Simulation summary

With OFR2, we obtain for a silver-on-iridium substitution (Ag_Ir) (site 2 of 3) in Ir₅La₂B₄ (space group Fmmm) (1 in 15) (remark: doubtful: it includes the strain energy of another functional's geometry) a substitution energy of 2.64 eV.